Simulation summary

DFT (PBEsol) predicts that a (10-10) slab of Mg3Pt2PdGa3 [P-62m] (6.0 Å thin film) (remark: doubtful) has a work function of 3.96 eV. DFT-LDA predicts that a (100) slab of Ti6RhCu [I4/mmm] (10.6 Å thin film) has a work function of 3.69 eV. HSE06 hybrid DFT gives a (010) slab of Na6CdGe2 [C2/m] (10.4 Å thin film) a work function of 3.23 eV. r2SCAN meta-GGA gives a (110) slab of Ir5Pt [P4/mmm] (7.7 Å thin film) a work function of 5.65 eV. r²SCAN+rVV10 gives a (100) slab of CaPdAuGa2 [P4/nmm] (8.4 Å thin film) a work function of 3.98 eV. r²SCAN+SOC predicts that a (11-20) slab of Hf2ZnN [R-3m] (8.0 Å thin film) has a work function of 3.30 eV. HISS predicts that a (100) slab of PtTe5 [P2/m] (10.2 Å thin film) has a work function of 5.16 eV. r²SCAN+SOC predicts that a (110) slab of Ta8Sn [I4/mmm] (20.8 Å thin film) has a work function of 4.94 eV. HSE06 hybrid DFT gives a (010) slab of Sn5Se5S [C2/m] (8.7 Å thin film) a work function of 4.82 eV. r2SCAN meta-GGA gives the (10-10) surface of CaCu2Al [R-3m] (12.1 Å film) a work function of 3.63 eV. SG4 gives a (11-20) slab of BaRhZn2 [R3m] (6.5 Å thin film) a work function of 2.93 eV. DFT (PBEsol) predicts that a (110) slab of CoPtNi2Al2 [P4mm] (4.0 Å thin film) has a work function of 4.86 eV. HSE06 hybrid DFT predicts that a (100) slab of Ca5LaN4 [C2/m] (22.7 Å thin film) has a work function of 3.10 eV. HSE06 hybrid DFT predicts that a (10-10) slab of Hf2Zr3N4 [P-3m1] (5.6 Å thin film) has a work function of 3.57 eV. HSE12s predicts that a (110) slab of La2CoPtGe4 [Amm2] (6.1 Å thin film) has a work function of 3.92 eV. DFT (PBEsol) gives the (11-20) surface of CoPd3 [R-3m] (4.0 Å film) a work function of 4.73 eV. HSE06 hybrid DFT gives the (101) surface of La3Cu4P4O2 [I4/mmm] (11.8 Å film) (remark: doubtful) a work function of 4.27 eV. DFT (PBEsol) predicts that the (10-10) surface of MoCr2 [P63/mmc] (8.2 Å film) has a work function of 4.54 eV. HISS predicts that the (11-20) surface of Bi2Sb2Te3 [R-3m] (6.6 Å film) has a work function of 4.77 eV. r²SCAN+SOC gives a (100) slab of MgAgCu2 [I4/mmm] (5.8 Å thin film) (remark: doubtful: the k-mesh, or the interpolation on it, may be too coarse) a work function of 4.09 eV. SG4 gives a (10-10) slab of Sc3O [R-3c] (4.8 Å thin film) a work function of 2.87 eV. r²SCAN+D3(BJ)-ATM gives the (10-10) surface of Y6PdBi2 [P-62m] (14.5 Å film) a work function of 3.05 eV. HSE06 hybrid DFT gives a (110) slab of MoNi2Zn [P4/mmm] (5.6 Å thin film) a work function of 4.40 eV. MS-PBEl gives a (001) thin film of NbGe (around 10 Å in thickness) a work function of 3.94 eV. In the lab, RuO2 (tetragonal, P42/mnm) shows a work function of 5.2 eV. DFT (PBEsol) predicts that a (110) slab of rutile RuO2 (9.5 Å thin film) has a work function of 5.31 eV. BEEF-vdW predicts that a (100) slab of Nb2Pd [I4/mcm] (6.3 Å thin film) has a work function of 4.23 eV. r2SCAN meta-GGA gives a (100) thin film of BaPt2Ga2 (t ≈ 9 Å, outermost Ga atoms replaced with In) a work function of 3.35 eV. HSE06 hybrid DFT predicts that substitutional Cl on the S site (site 3 of 5) in a sheet of Hf2Zr2S5Te3 (substitution level 1/15) has a work function of 4.91 eV. r2SCAN meta-GGA predicts that a (100) slab of LaFeCoB2 [I-4m2] (5.4 Å thin film) has a work function of 3.85 eV. r2SCAN meta-GGA predicts that the (100) surface of Ba3Pt7Ga2 [C2/m] (13.8 Å film) has a work function of 3.29 eV. HSE06 hybrid DFT gives the (100) surface of CaAu2GaGe [P4/nmm] (6.4 Å film) a work function of 3.99 eV. HISS predicts that the (10-10) surface of Y6AlTe2 [P-62m] (21.3 Å film) has a work function of 2.99 eV.